Simulation summary

Task: estimate the r²SCAN result for Al2O6SrTh in R32.
Answer: cell volume per atom 10.7 Å³ per atom